Computed values

Formula & Symmetry & System & Method & Calculated band gap [eV] & measured \\
\hline
orthorhombic SrLa2CoO6 & Cmcm & - & r²SCAN+U & 1.4 & - \\
rhombohedral Al2CO & R-3m & - & hybrid DFT (HSE06) & 1.8 & - \\
YBiCo2Se5 & Cm & - & r²SCAN+rVV10 & 1.0 & - \\
monoclinic Zr5O3 & C2/m & - & DFT (r2SCAN) & 0.0 & - \\
Ni2MoS5 & P3m1 & - & r²SCAN+rVV10 & 0.0 & - \\
rhombohedral MgCN2 & R-3m & - & r²SCANh & 5.1 & - \\
monoclinic Li8GeO3N2 & C2 & - & DFT (r2SCAN) & 3.7 & - \\
triclinic V6C5 & P-1 & nonmagnetic calculation & DFT (r2SCAN) & 0.0 & V6C5 (phase not stated): band gap 0 eV (metallic, no gap) \\